When a Mn–B defect pair (Mn_Ga–B_Ga) in GaN (charge +1, spin 3/2, about C1 symmetry, nucleus: Ga with 4 N at 1.93 to 2.01 Å, 3.17 Å from the atom with the most spin) is calculated with DD-PBE0 on HSE06 geometries, the quadrupole coupling eQVzz/h of ⁶⁹Ga is 22.5 MHz and the net spin on the atom (in its Voronoi cell) is 0.006 electrons.